Computed values

Calculations on carbon atom occupying an interstitial hole at the Σ3 (112)[1-10] symmetric tilt CSL boundary in CsCl-structure RhAl (one solute atom per 0.87 nm²) with DFT (PBEsol) (remark: not checked against measurements) yield a ΔE_seg for the preferred segregation site, vs an interstitial site in bulk RhAl (<0 = bound) of -1.91 eV.